When gaseous Ca(acnac)2 (acnac: 4-methylamino-3-penten-2-onato) is calculated with PBE0-D3(BJ), the d(Ca-N), centre to ligand is 2.346 Å, the d(Ca-O), centre to ligand is 2.192 Å, the intrinsic atomic orbital partial charge on the central calcium is 1.79 e and the Bader charge of the central Ca atom is 1.62 e.